{"formula": "Fm-3m Pt(100) on P43212 Cu2S(101)", "xc": "r2SCAN+rVV10", "shortest nearest-neighbour distance across the interface [Å]": 2.28, "interface dipole potential [eV]": 0.889}
{"formula": "I-42d CdSiAs2(101)/Imma Zn2SnO4(001) [spinel (100)] junction", "xc": "r2SCAN+rVV10", "shortest nearest-neighbour distance across the interface [Å]": 2.13}
{"formula": "I4/mmm VNi3(101)/F-43m InAs(110) junction", "xc": "r2SCAN+rVV10", "shortest nearest-neighbour distance across the interface [Å]": 2.34, "interface dipole potential [eV]": 0.317}
{"formula": "P4132 Ta3Al2C(110)/P212121 Rb2S5(001) junction", "xc": "r2SCAN+rVV10", "shortest nearest-neighbour distance across the interface [Å]": 2.23, "interface dipole potential [eV]": 0.145}
{"formula": "P6/mmm NbB2(10-11)/Pm-3m CsPbBr3(100) junction", "xc": "r2SCAN+rVV10", "shortest nearest-neighbour distance across the interface [Å]": 2.80, "interface dipole potential [eV]": 0.262}
{"formula": "P4/nmm TaMoN(001)/P-3m1 SrMg2Sb2(10-11) junction", "xc": "r2SCAN+rVV10", "shortest nearest-neighbour distance across the interface [Å]": 2.11, "interface dipole potential [eV]": -0.155}
{"formula": "Pm-3m YZn(110)/F-43m NbRuSb(110) junction", "xc": "r2SCAN+rVV10", "shortest nearest-neighbour distance across the interface [Å]": 2.58, "interface dipole potential [eV]": -0.289}
{"formula": "I4/mcm Zr2Ni(110)/F-43m CdSe(100) junction", "xc": "r2SCAN+rVV10", "shortest nearest-neighbour distance across the interface [Å]": 2.65, "interface dipole potential [eV]": -1.27}
{"formula": "I4/mcm Hf2Ge(112)/Pnma LaGaO3(110) junction", "xc": "r2SCAN+rVV10", "shortest nearest-neighbour distance across the interface [Å]": 1.96, "interface dipole potential [eV]": 0.542}
{"formula": "P-6m2 MoP(10-11) on P3121 AlPO4(0001)", "xc": "r2SCAN+rVV10", "shortest nearest-neighbour distance across the interface [Å]": 1.98, "interface dipole potential [eV]": -0.908}
{"formula": "Fm-3m Cu(100) on Fm-3m SrTe(100), fit 2", "xc": "r2SCAN+rVV10", "shortest nearest-neighbour distance across the interface [Å]": 2.68, "interface dipole potential [eV]": 1.53}
{"formula": "I4/mmm WSi2(101)/I-4 BPO4(100) junction", "xc": "r2SCAN+rVV10", "shortest nearest-neighbour distance across the interface [Å]": 2.57, "interface dipole potential [eV]": 0.550}